First-principles data

| formula | space group | case | method | result |
|---|---|---|---|---|
| ordered Ga<sub>0.875</sub>Al<sub>0.125</sub>Sb<sub>0.5</sub>As<sub>0.5</sub> | #6 | - | r²SCAN+rVV10 | density 5.32 g/cm³; energy above competing phases 27 meV/atom; cohesive energy 3.34 eV/atom |
| molybdenum dihydride | #225 | spin-orbit: if heavy | linear response in r²SCAN | electron-phonon coupling λ 0.98 |